Crystal & Space group & System & Theory & Result \\
\hline
B$_{3}$Cr$_{5}$ (001) & #140 & ISPIN = 1 & DFT (r2SCAN) & surface formation energy 3.61 J/m² \\
Rh$_{34}$S$_{30}$Si & #221 & ISPIN = 1 & DFT (r2SCAN) & formation energy -0.54 eV/atom \\
Ca2MnAlO5 & Ima2 & - & DFT (r2SCAN) & elastic shear modulus 68 GPa; modulus of elasticity in tension 175 GPa \\
Co$_{3}$In$_{7}$ & #229 & - & DFT (r2SCAN) & maximum on-site magnetic moment 1.45 μ_B; spontaneous magnetization 0.00 T; magnitude of the spin polarisation P at the Fermi energy 0.00 %; E(lowest non-FM order) − E(FM) -53 meV per magnetic atom \\